Relaxed structures from a DFT study of N on O's site next to Zr on La's site in La2O3 (P-3m1)

They can include metastable forms and reference structures, such as a clean host or a free molecule. Learned potentials proposed many of the starting structures, and made any amorphous part.

A periodic cell (La47NO71Zr), relaxed in r2SCAN:
120
Lattice="0 13.632 0 11.8057 -6.816 0 0 -6.816 -12.2535" pbc="T T T"
O 5.872 -7.975 -11.399
O 9.839 -7.952 -11.36
O 0.037 -4.559 -11.395
O 3.899 -4.559 -11.395
O 7.871 -4.541 -11.36
O 11.801 -4.509 -11.395
O 9.869 -1.159 -11.399
O 1.968 -1.14 -11.368
O 5.902 -1.136 -11.36
O 3.941 2.308 -11.395
O 7.871 2.275 -11.36
N 1.968 5.677 -11.348
La 7.862 -9.082 -10.709
La 5.894 -5.687 -10.703
La 9.844 -5.675 -10.707
La 0.005 -2.28 -10.71
La 3.931 -2.28 -10.71
La 7.88 -2.266 -10.709
La 1.968 1.14 -10.703
La 5.897 1.141 -10.707
La 9.848 1.129 -10.703
La 1.968 -5.673 -10.645
La 11.796 -2.278 -10.65
La 3.945 4.538 -10.649
O 9.861 -10.238 -9.196
O 3.978 -6.8 -9.171
O 7.84 -6.822 -9.215
O 1.968 -3.401 -9.194
O 5.881 -3.422 -9.196
O 9.832 -3.404 -9.197
O 0.012 0.019 -9.21
O 3.923 0.019 -9.21
O 7.901 -0.006 -9.215
O 11.764 0.016 -9.171
O 1.968 3.357 -9.155
O 5.909 3.412 -9.197
La 9.848 -7.963 -7.675
La 3.95 -4.534 -7.662
La 7.875 -4.543 -7.679
La 1.968 -1.141 -7.667
La 5.893 -1.147 -7.675
La 9.834 -1.127 -7.676
La 0.019 2.259 -7.662
La 3.916 2.259 -7.662
La 7.866 2.273 -7.678
La 11.792 2.282 -7.662
La 1.968 5.68 -7.666
La 5.907 5.689 -7.676
O 5.918 -5.68 -7.005
O 9.837 -5.689 -7.033
O 0.006 -2.262 -7.008
O 3.929 -2.262 -7.008
O 7.869 -2.273 -7.026
O 1.968 1.111 -6.985
O 5.905 1.127 -7.033
O 9.823 1.136 -7.005
O -0.001 4.549 -7.028
O 3.936 4.549 -7.028
O 7.872 4.543 -7.026
O 1.968 7.951 -7.036
O 9.835 -7.975 -5.242
O 3.957 -4.537 -5.235
O 7.86 -4.531 -5.217
O 5.906 -1.159 -5.242
O 1.968 -1.145 -5.199
O 9.838 -1.137 -5.216
O 0.017 2.285 -5.234
O 3.919 2.285 -5.234
O 7.882 2.285 -5.217
O 11.784 2.28 -5.235
O 1.968 5.659 -5.221
O 5.904 5.679 -5.216
La 5.902 -5.676 -4.567
La 9.853 -5.692 -4.573
La 7.864 -2.267 -4.572
La 11.802 -2.28 -4.572
La 5.888 1.124 -4.573
La 9.839 1.14 -4.567
La 3.939 4.536 -4.572
La 7.877 4.549 -4.572
La 1.968 7.971 -4.573
La 0.02 -2.259 -4.514
La 3.916 -2.259 -4.514
La 1.968 1.104 -4.508
O 11.666 -6.74 -3.14
O 4.075 0.076 -3.14
O 1.968 10.056 -3.135
O 5.864 -3.383 -3.016
O 9.861 -3.42 -3.042
O 7.847 -0.009 -3.048
O 1.968 3.361 -3.013
O 5.881 3.396 -3.042
O 9.877 3.433 -3.016
O 0.004 6.837 -3.044
O 3.932 6.837 -3.044
O 7.895 6.807 -3.048
La 11.796 -4.566 -1.576
La 7.867 -4.54 -1.553
La 5.888 -1.116 -1.577
La 9.84 -1.136 -1.555
La 3.945 2.25 -1.576
La 7.875 2.277 -1.553
La 1.968 5.672 -1.558
La 5.902 5.68 -1.555
La 9.853 5.7 -1.577
La 0.026 9.089 -1.576
La 3.91 9.089 -1.576
Zr 1.968 -1.138 -1.066
O 3.739 -2.16 -1.001
O 1.968 0.906 -1.003
O 0.197 11.472 -1.001
O 9.832 -5.676 -0.881
O 7.863 -2.265 -0.902
O 5.909 1.14 -0.881
O 9.846 1.141 -0.902
O -0.001 4.532 -0.902
O 3.937 4.532 -0.902
O 7.879 4.552 -0.902
O 1.968 7.943 -0.88
O 5.895 7.957 -0.902

A periodic cell (La47NO71Zr, charge -2), relaxed in r2SCAN:
120
Lattice="0 13.632 0 11.8057 -6.816 0 0 -6.816 -12.2535" pbc="T T T"
O 11.629 -11.233 -11.399
O 5.957 -7.988 -11.355
O 9.821 -7.921 -11.4
O 7.855 -4.57 -11.382
O 1.976 -1.097 -11.373
O 5.878 -1.143 -11.383
O 9.652 -1.049 -11.414
O 0.001 2.29 -11.354
O 3.938 -4.547 -11.33
O 3.99 2.25 -11.336
O 2.049 5.651 -11.294
O 8.143 2.111 -11.241
Zr 10.217 0.918 -10.993
La 1.824 -5.677 -10.758
La 11.75 -2.137 -10.77
La 7.956 -9.188 -10.697
La 11.796 -9.018 -10.707
La 5.891 -5.712 -10.703
La 9.844 -5.654 -10.711
La 3.91 -2.276 -10.703
La 7.82 -2.294 -10.709
La 6.027 1.111 -10.685
La 1.98 1.173 -10.704
La 3.983 4.524 -10.698
N 11.453 0.202 -9.465
O 11.793 -6.782 -9.212
O 1.896 -3.358 -9.247
O 5.898 -3.42 -9.194
O 9.774 -3.37 -9.24
O 2.02 3.386 -9.152
O 6 3.365 -9.213
O 9.861 -9.958 -9.066
O 4.007 -6.859 -9.147
O 7.88 -6.806 -9.145
O 7.675 -0.157 -9.066
O 3.929 -0.009 -9.149
La 9.778 -1.064 -7.759
La 11.717 2.302 -7.767
La 9.832 -7.935 -7.662
La 3.915 -4.566 -7.721
La 7.866 -4.535 -7.682
La 1.962 -1.131 -7.679
La 5.893 -1.144 -7.67
La 3.935 2.244 -7.695
La 0.008 2.319 -7.714
La 7.869 2.275 -7.711
La 2.017 5.659 -7.723
La 5.929 5.692 -7.684
O 11.798 -2.215 -7.098
O 1.92 7.946 -7.122
O 5.897 -5.673 -7.021
O 9.855 -5.619 -7.012
O 3.893 -2.31 -7.027
O 7.86 -2.296 -6.982
O 0.012 -2.236 -6.983
O 1.952 1.147 -7.024
O 5.902 1.147 -6.998
O 9.788 1.173 -6.972
O 3.96 4.528 -7.041
O 7.863 4.537 -6.976
O 3.913 -4.568 -5.276
O 0.012 2.318 -5.252
O 11.796 2.277 -5.261
O 1.99 5.689 -5.291
O 9.835 -7.925 -5.185
O 7.863 -4.552 -5.22
O 1.978 -1.12 -5.229
O 5.883 -1.147 -5.209
O 9.833 -1.117 -5.236
O 3.931 2.271 -5.248
O 7.846 2.274 -5.206
O 5.897 5.687 -5.228
La 5.89 -5.677 -4.576
La 9.848 -5.643 -4.578
La 0.011 -2.277 -4.574
La 3.909 -2.291 -4.562
La 7.88 -2.269 -4.581
La 11.804 -2.235 -4.613
La 1.967 1.147 -4.569
La 5.888 1.127 -4.572
La 9.83 1.159 -4.578
La 3.932 4.535 -4.585
La 7.871 4.546 -4.556
La 1.942 7.967 -4.627
O 5.849 -3.428 -3.063
O 9.839 -3.387 -3.107
O 0.047 0.028 -3.081
O 3.931 0.018 -3.071
O 5.88 3.41 -3.065
O 9.841 3.381 -3.102
O 2.005 3.454 -3.112
O 0.04 6.815 -3.1
O 3.951 6.829 -3.052
O 7.833 6.833 -3.066
O 1.977 10.191 -3.124
O 7.86 -0.033 -3.046
La 9.833 -1.149 -1.574
La -0.001 2.241 -1.564
La 7.875 2.264 -1.567
La 1.975 5.689 -1.573
La 5.909 5.686 -1.563
La 9.882 5.711 -1.572
La 0.011 9.066 -1.565
La 7.889 -4.575 -1.543
La 5.906 -1.159 -1.548
La 1.908 -1.069 -1.49
La 3.97 2.29 -1.55
La 3.956 9.091 -1.54
O 9.8 -5.649 -1.001
O 3.923 -2.267 -0.896
O 7.883 -2.323 -0.888
O 5.91 1.108 -0.898
O 9.841 1.131 -0.922
O 2.038 1.221 -0.916
O 7.862 4.525 -0.947
O 11.802 4.462 -0.947
O 0.008 4.575 -0.935
O 3.932 4.556 -0.893
O 1.989 7.969 -0.89
O 5.94 7.959 -0.859
